DFT results

Crystal; System; Method; Remark; Result
atomic Cu adsorbed on Al-terminated θ-CuAl2(001) precovered with 21.9 Cu per nm²; 1.46 nm² cell; RPBE//rev-vdW-DF2; "the same calculation in rev-vdW-DF2 missed its lab check on clean surfaces; the surface itself rearranges; the layer rearranges into a lower form than its reference; the layer has a lower arrangement that the search missed; the layer is metastable"; "formation energy with solid elemental Cu as reference 0.38 eV; change in E_ads with respect to the pristine surface (positive = less strongly bound) 0.05 eV"
a-In-Zn-O (cation ratio In:Zn = 5:1); "O atom (bonded to 1 In and 3 Zn; 2.91 Å from the defect) at interstitial H (charge +1; as a hydroxyl; nearest metals Zn at 2.2 Å, In at 2.5 Å, In at 2.5 Å, Zn at 2.7 Å and In at 2.8 Å)"; LAK on r2SCAN geometries; "such values missed their lab check; a learned potential made the glass"; nuclear quadrupole coupling constant C_Q of ¹⁷O -2.56 MHz